formula & symmetry & system & method & remark & result \\
\hline
scandium dioxide & C2/m, monoclinic & - & evGW@r²SCAN & - & calculated largest spacing between adjacent energy levels near the Fermi level 6.370 eV; calculated E$_{LUMO}$ − E$_{HOMO}$ 6.370 eV \\
cubic spinel germanium nitride & - & - & HSE06 & - & calculated largest spacing between adjacent energy levels near the Fermi level 3.445 eV; calculated E$_{LUMO}$ − E$_{HOMO}$ 3.445 eV \\
NaPbIrH$_6$ & F$\bar{4}$3m, cubic & - & LDA & - & calculated largest spacing between adjacent energy levels near the Fermi level 1.837 eV; calculated E$_{LUMO}$ − E$_{HOMO}$ 1.837 eV \\
Mg$_4$Zn$_3$O$_7$ & R$\bar{3}$m, rhombohedral & Au incorporated on the Zn sublattice (site 2 of 2), Au doping level: 11.1% & HSEsol & doubtful & calculated largest spacing between adjacent energy levels near the Fermi level 1.776 eV \\